DFT results

When cleavage of the Si–C bond in Si(OH)3-CH3, a molecular model of low-k organosilicate glass, by the OH⁻ ion in water (extra explicit waters: 4, etchant: 1 M, mechanism: associative) is calculated with ωB97M-V/SMD//B3LYP-D4 (remark: this method missed its lab check; B3LYP-D4 and ωB97M-V disagree, so the saddle may be misplaced), the Gibbs free energy barrier at 25 °C (largest rise from the reactants or any preceding minimum) is 133.6 kJ mol⁻¹, the log10 of the reaction rate per bond in 1/s from the Eyring equation at 25 °C with 1 M etchant is -10.6 and the log k2 (Eyring, per bond, k2 in M⁻¹ s⁻¹, 25 °C, infinite dilution) is -8.9.
We ran PBE0-D3(BJ)/SMD//B3LYP-D4 on the aqueous cleavage of the Sn-O bond of Sn(OH)-OSnOH (a cluster model of SnO) by water (3 further explicit waters, in pure water, hydrolysis) (remark: this method missed its lab check; rough, as its top isn't a saddle; the metal has fewer neighbors than in many solids, so may react far more easily than its film; the metal may hold too few waters; ωB97M-V's barriers on metals are below measured ones; forms with a further bridge, which can be much lower, were left out) and found that its Gibbs free energy barrier at 25 °C (largest rise from the reactants or any preceding minimum) is 24.0 kJ mol⁻¹ and its log10(k_Eyring/s⁻¹) per bond at 25 °C in pure water is 8.6.
We ran PBE0-D3(BJ)/SMD//B3LYP-D4 on Si–N bond cleavage in the silicon nitride cluster model Si(NHSiH3)(OH)2-NHSiH3 by two HF molecules in aqueous solution (1 M pre-complexed etchant, +3 explicit H2O, associative route, alternative to the lowest route found) (remark: this method missed its lab check; ωB97M-V's Si-N barriers are far below those from measured etch rates) and found that its Gibbs free energy barrier at 25 °C (largest rise from the reactants or any preceding minimum) is 51.6 kJ mol⁻¹.
We ran LC-ωPBE-D3(BJ)/SMD//B3LYP-D4 on the aqueous oxidation of the Si-Ge bond of SiH(OH)2-GeH3 (a cluster model of SiGe) by H2O2 with NH3 (3 further explicit waters, etchant at 1 mol/L, its parts already together, multistep oxidation) (remark: this method missed its lab check; ωB97M-V's barriers for Ge and SiGe are far above those from measured etch rates) and found that its Gibbs free energy barrier at 25 °C (largest rise from the reactants or any preceding minimum) is 75.0 kJ mol⁻¹ and its log₁₀(k_TST/s⁻¹) per bond (25 °C, [preassociated etchant] = 1 M) is -0.3.
We ran ωB97M-V/SMD//B3LYP-D4 on the aqueous cleavage of the Si-O bond of Si(OH)3-OH by OH⁻ (no further explicit waters, etchant at 1 mol/L, associative path) (remark: this method missed its lab check; with so few waters the barrier may be far off) and found that its Gibbs free energy barrier at 25 °C (largest rise from the reactants or any preceding minimum) is 54.9 kJ mol⁻¹ and its log10 of the reaction rate per bond in 1/s from the Eyring equation at 25 °C with 1 M etchant is 3.2.
When the aqueous oxidation of the Ge-H bond in GeH3-H by H2O2 with HF (3 extra waters included explicitly, relative to the preassociated etchant at 1 M, single-step oxidation path) is calculated with ωB97M-V/C-PCM//B3LYP-D4 (remark: this method missed its lab check; B3LYP-D4 and ωB97M-V disagree, so the saddle may be misplaced; probably too high, as this functional overestimates saddles with a long O-O bond; ωB97M-V's barriers for Ge and SiGe are far above those from measured etch rates), the Gibbs free energy barrier at 25 °C (largest rise from the reactants or any preceding minimum) is 162.1 kJ mol⁻¹ and the log₁₀(k_TST/s⁻¹) per bond (25 °C, [preassociated etchant] = 1 M) is -15.6.
We ran LC-ωPBE-D3(BJ)/SMD//B3LYP-D4 on the aqueous cleavage of the Si-O bond of Si(OSiH3)3-OH (a cluster model of SiO2) by water (helped by acetic acid) (3 further explicit waters, etchant at 1 mol/L, associative path) (remark: this method missed its lab check) and found that its Gibbs free energy barrier at 25 °C (largest rise from the reactants or any preceding minimum) is 67.1 kJ mol⁻¹ and its log10 of the reaction rate per bond in 1/s from the Eyring equation at 25 °C with 1 M etchant is 1.0.
When the rupture of the Si–N linkage upon H2F3⁻ attack on Si(OH)3–NHSi(OH)3 (a molecular model of silicon nitride) in aqueous media (3 additional explicit waters, etchant concentration 1 mol/L, associative mechanism, alternative to the lowest-energy path located) is calculated with ωB97M-V/SMD//B3LYP-D4 (remark: this method missed its lab check; ωB97M-V's Si-N barriers are far below those from measured etch rates), the Gibbs free energy barrier at 25 °C (largest rise from the reactants or any preceding minimum) is 39.2 kJ mol⁻¹.
We ran ωB97M-V/SMD//B3LYP-D4 on the Si-O bond-breaking step in wet etching of Sn silicate by aqueous HF (cluster model Si(OH)3-OSn(OH)3) (extra explicit waters: 3, etchant: 1 M, mechanism: associative) (remark: this method missed its lab check; the metal has fewer neighbors than in many solids, so may react far more easily than its film; the metal may hold too few waters; forms with a further bridge, which can be much lower, were left out) and found that its Gibbs free energy barrier at 25 °C (largest rise from the reactants or any preceding minimum) is 46.3 kJ mol⁻¹ and its log10 of the reaction rate per bond in 1/s from the Eyring equation at 25 °C with 1 M etchant is 4.7.
We ran r2SCAN-D4/SMD//B3LYP-D4 on the aqueous oxidation of the Si-As bond of SiH2(OH)-AsH2 (a cluster model of arsenic-doped silicon) by ClO⁻ (3 addl. explicit H2O, 1 M etchant, alt. path (not lowest found), stepwise oxidation) (remark: this method missed its lab check; only the oxidant's O transfer was searched, and its Cl transfer may be much faster) and found that its Gibbs free energy barrier at 25 °C (largest rise from the reactants or any preceding minimum) is 35.9 kJ mol⁻¹.
When Si–Si bond rupture in aqueous medium with HF as the etching species (silicon represented by the cluster SiH2(SiH3)–SiH3) (extra explicit waters: 2, etchant: 1 M, mechanism: associative) is calculated with ωB97M-V/C-PCM//B3LYP-D4 (remark: this method missed its lab check), the Gibbs free energy barrier at 25 °C (largest rise from the reactants or any preceding minimum) is 143.2 kJ mol⁻¹ and the log10 of the reaction rate per bond in 1/s from the Eyring equation at 25 °C with 1 M etchant is -12.3.
When HF-mediated Ti–O bond scission in the TiO2 model cluster Ti(OH)3-OTi(OH)3 in water (1 further explicit water, etchant at 1 mol/L, an alternative to the lowest path found, a path on which the metal first binds the new group) is calculated with PBE0-D3(BJ)/SMD//B3LYP-D4 (remark: this method missed its lab check; the metal has fewer neighbors than in many solids, so may react far more easily than its film; the metal may hold too few waters; ωB97M-V's barriers on metals are below measured ones; forms with a further bridge, which can be much lower, were left out), the Gibbs free energy barrier at 25 °C (largest rise from the reactants or any preceding minimum) is 46.2 kJ mol⁻¹.
We ran PBE0-D3(BJ)/SMD//B3LYP-D4 on the aqueous cleavage of the Si-H bond of SiH(SiH3)2-H (a cluster model of silicon) by F⁻ (no further explicit waters, etchant at 1 mol/L, associative path) (remark: this method missed its lab check; rough, as its top isn't a saddle; with so few waters the barrier may be far off) and found that its Gibbs free energy barrier at 25 °C (largest rise from the reactants or any preceding minimum) is 96.0 kJ mol⁻¹ and its log10 of the reaction rate per bond in 1/s from the Eyring equation at 25 °C with 1 M etchant is -4.0.
We ran r2SCAN-D4/SMD//B3LYP-D4 on the aqueous cleavage of the Si-O bond of SiF3-OAl(OH)3⁻ (a cluster model of a silicate of Al) by F⁻ (3 further explicit waters, etchant at 1 mol/L, associative path) (remark: this method missed its lab check; continuum solvation is poor at so high a charge; the metal has fewer neighbors than in many solids, so may react far more easily than its film; the metal may hold too few waters; forms with a further bridge, which can be much lower, were left out) and found that its Gibbs free energy barrier at 25 °C (largest rise from the reactants or any preceding minimum) is 37.1 kJ mol⁻¹ and its log10 of the reaction rate per bond in 1/s from the Eyring equation at 25 °C with 1 M etchant is 6.3.
We ran r2SCAN-D4/SMD//B3LYP-D4 on the aqueous oxidation of the Si-H bond of Si(SiH3)(CH3)(OH)-H (a cluster model of silicon with carbon) by peracetic acid (1 M etchant plus 3 more explicit water molecules, one-step oxidation channel, not the lowest channel identified) (remark: this method missed its lab check) and found that its Gibbs free energy barrier at 25 °C (largest rise from the reactants or any preceding minimum) is 75.4 kJ mol⁻¹.
We ran PBE0-D3(BJ)/SMD//B3LYP-D4 on the aqueous cleavage of the Sn-O bond of SnF3-OSn(OH)3 (a cluster model of SnO2) by acid hydrolysis with H3O⁺ (3 further explicit waters, etchant at 1 mol/L, hydrolysis) (remark: this method missed its lab check; the metal has fewer neighbors than in many solids, so may react far more easily than its film; the metal may hold too few waters; ωB97M-V's barriers on metals are below measured ones; forms with a further bridge, which can be much lower, were left out) and found that its Gibbs free energy barrier at 25 °C (largest rise from the reactants or any preceding minimum) is 59.7 kJ mol⁻¹ and its log10 of the reaction rate per bond in 1/s from the Eyring equation at 25 °C with 1 M etchant is 2.3.
We ran ωB97M-V/C-PCM//B3LYP-D4 on the aqueous etch step in which water breaks the Si-O bond of the Ga-silicate cluster Si(OH)3-OGa(OH)2(H2O) with the aid of H3PO4 (3 additional explicit waters, etchant concentration 1 mol/L, associative mechanism, alternative to the lowest-energy path located) (remark: this method missed its lab check; the metal has fewer neighbors than in many solids, so may react far more easily than its film; the metal may hold too few waters; forms with a further bridge, which can be much lower, were left out) and found that its Gibbs free energy barrier at 25 °C (largest rise from the reactants or any preceding minimum) is 64.0 kJ mol⁻¹.
When Si-Si scission by OH⁻(aq) (Si model cluster: SiH(SiH3)2-SiH3) (extra explicit waters: 6, etchant: 1 M, mechanism: associative) is calculated with r2SCAN-D4/SMD//B3LYP-D4 (remark: this method missed its lab check), the Gibbs free energy barrier at 25 °C (largest rise from the reactants or any preceding minimum) is 68.6 kJ mol⁻¹ and the log10 of the reaction rate per bond in 1/s from the Eyring equation at 25 °C with 1 M etchant is 0.8.
We ran LC-ωPBE-D3(BJ)/SMD//B3LYP-D4 on the aqueous cleavage of the Sn-O bond of Sn(OH)3-OGa(OH)2(H2O) (a cluster model of an oxide of In, Ga, Zn or Sn, such as IGZO or ITO) by acid hydrolysis with H3O⁺ (3 extra explicit H2O, [etchant] = 1 M, hydrolysis pathway) (remark: this method missed its lab check; the metal has fewer neighbors than in many solids, so may react far more easily than its film; the metal may hold too few waters; ωB97M-V's barriers on metals are below measured ones; forms with a further bridge, which can be much lower, were left out) and found that its Gibbs free energy barrier at 25 °C (largest rise from the reactants or any preceding minimum) is 50.7 kJ mol⁻¹ and its log10 of the reaction rate per bond in 1/s from the Eyring equation at 25 °C with 1 M etchant is 3.9.
When the aqueous cleavage of the Si-Si bond of Si(OSiH3)(SiH3)(OH)-SiH3 (a cluster model of silicon with oxygen) by F⁻ (3 additional explicit waters, etchant concentration 1 mol/L, associative mechanism, alternative to the lowest-energy path located) is calculated with r2SCAN-D4/SMD//B3LYP-D4 (remark: this method missed its lab check; rough, as a constrained structure stands in for a saddle), the Gibbs free energy barrier at 25 °C (largest rise from the reactants or any preceding minimum) is 41.9 kJ mol⁻¹.
We ran ωB97M-V/C-PCM//B3LYP-D4 on the aqueous cleavage of the Ti-N bond of Ti(OOH)(OH)2-NHTi(OH)3 (a cluster model of titanium nitride in peroxide) by HCl (3 further explicit waters, etchant at 1 mol/L, its parts already together, a path on which the metal first binds the new group) (remark: this method missed its lab check; rough, as its top isn't a saddle; the metal has fewer neighbors than in many solids, so may react far more easily than its film; the metal may hold too few waters; ωB97M-V's barriers on metals are below measured ones; forms with a further bridge, which can be much lower, were left out) and found that its Gibbs free energy barrier at 25 °C (largest rise from the reactants or any preceding minimum) is 65.1 kJ mol⁻¹ and its log₁₀(k_TST/s⁻¹) per bond (25 °C, [preassociated etchant] = 1 M) is 1.4.
We ran LC-ωPBE-D3(BJ)/SMD//B3LYP-D4 on the aqueous oxidation of the Si-H bond of Si(GeH3)3-H (a cluster model of SiGe) by H2O2 (3 further explicit waters, etchant at 1 mol/L, an alternative to the lowest path found, one-step oxidation) (remark: this method missed its lab check) and found that its Gibbs free energy barrier at 25 °C (largest rise from the reactants or any preceding minimum) is 170.9 kJ mol⁻¹.
We ran ωB97M-V/C-PCM//B3LYP-D4 on H3PO4-promoted Si–N hydrolysis of the silicon nitride model cluster Si(NH2)F2-N(SiH3)2 in water (extra explicit waters: 3, etchant: 1 M, mechanism: associative) (remark: this method missed its lab check; probably overstates the barrier, as another protonated group would leave first; another of the molecules may react from a side branch more easily; ωB97M-V's Si-N barriers are far below those from measured etch rates) and found that its Gibbs free energy barrier at 25 °C (largest rise from the reactants or any preceding minimum) is 54.7 kJ mol⁻¹ and its log10 of the reaction rate per bond in 1/s from the Eyring equation at 25 °C with 1 M etchant is 3.2.
We ran LC-ωPBE-D3(BJ)/SMD//B3LYP-D4 on H3PO4-assisted hydrolysis of the Si–N bond in the SiCN cluster model SiF3-N(CH3)SiH3 in aqueous solution (3 additional explicit waters, etchant concentration 1 mol/L, associative mechanism, alternative to the lowest-energy path located) (remark: this method missed its lab check; rough, as a constrained structure stands in for a saddle; ωB97M-V's Si-N barriers are far below those from measured etch rates) and found that its Gibbs free energy barrier at 25 °C (largest rise from the reactants or any preceding minimum) is 56.4 kJ mol⁻¹.